Q: What does DFT (r2SCAN) give for γ-copper(I) bromide (space group F-43m, No. 216)?
A: The enthalpy of formation is -0.4 eV atom⁻¹.
As measured, it has a formation enthalpy of -104.6 kJ/mol, or -0.5421 eV/atom (sphalerite).

Task: estimate the PET-OMAD-S (machine-learned potential) result for Ti3Mn intermetallic (space group Immm, No. 71) (under 1.5 GPa) (remark: without LO-TO splitting).
Answer: ω_max(Γ) 292 cm⁻¹

Task: estimate the MACE-MPA-0 (machine-learned potential) result for CoPdAg2In intermetallic (space group P3m1, No. 156) ((0001) biaxial strain, ε = +0.8%).
Answer: lowest ω_opt(Γ) (< 0 if imaginary) 67.64 cm⁻¹

Task: estimate the hybrid DFT (HSE06) result for InScAlN3 (indium scandium aluminum nitride) (space group C2/m, No. 12).
Answer: enthalpy of formation -0.9 eV atom⁻¹

Task: estimate the DFT (r2SCAN) result for WPt2Co intermetallic (space group Cmmm, No. 65).
Answer: atomic volume 14 Å³ per atom

Task: estimate the DFT-PBEsol result for NaCuCdS2 (sodium copper cadmium sulfide) (space group P3m1, No. 156).
Answer: atomic volume 20 Å³ per atom

Q: What does DFT (r2SCAN) give for ordered Ba0.5Sr1.5CoPdN (space group Fmmm, No. 69) ((010) biaxial strain, ε = +0.5%)?
A: The cell parameter a is 7.010 Å, the cell parameter along the b axis is 10.77 Å, the unit-cell edge length c is 11.12 Å, the calculated density is 6.001 g/cc, the ⟨d_NN⟩ is 2.439 Å and the shortest bond length from Ba to its first coordination sphere is 2.840 Å.

Task: estimate the SevenNet-0 (machine-learned potential) result for ScCu2Ga4 intermetallic (space group R-3m, No. 166) (remark: doubtful: it relaxed to a cell whose proportions differ from the given one's by over 8%).
Answer: bulk modulus K 80 GPa